Formula & System & Functional & Remark & Result \\
\hline
dried amorphous SiO2, with strained, exposed Si and 1.4 free OH per nm² & C atom (bonded to 3 H and Al; C-Al 1.95 Å) of intact adsorbed AlMe2(OiPr), coverage 0.69 per nm² & PBEsol ΔSCF on r2SCAN+rVV10 geometries & not checked against measurements; one small patch, and a learned potential made the glass; the surface is metastable, as it has a lower form; at best metastable, as a reacted form is lower & core-level C 1s binding-energy shift (relative to C bonded to 3 H and Al in gaseous AlMe2(OiPr), 1.95 Å from its heavy neighbour) -0.07 eV \\
(2×2)-O_hcp/Ru(0001) at θ_O = 0.25 & C atom (bonded to 3 H and C) of intact adsorbed Si(nPr)(OMe)3, at a coverage of 0.57/nm² & PBEsol ΔSCF on r2SCAN+rVV10 geometries & not checked against measurements & core-level C 1s binding-energy shift (relative to C bonded to 3 H and C in gaseous Si(nPr)(OMe)3, after adding the adsorbate-free surface's work function) -0.72 eV \\